crystal  space group  functional  valence-band separation E_v1 − E_v2 within the VBM spin channel [eV]
monoclinic NiSbBO5  C2/c  r²SCAN+U  0.27